- Ni(PF3)4 adsorbed on Al/Ni-terminated NiAl(110) precovered with 11.0 H per nm², 1.64 nm² cell: rev-vdW-DF2 d(Ni–P) in the adsorbate 2.10 Å, d(F–P) in the adsorbate 1.58 Å
- Ni(PF3)4 adsorbed on the CH3-precovered (3.9 nm⁻²), Ni/Si-terminated NiSi(111) surface, surface cell area 1.54 nm²: rev-vdW-DF2 d(Ni–P) in the adsorbate 2.10 Å, d(F–P) in the adsorbate 1.58 Å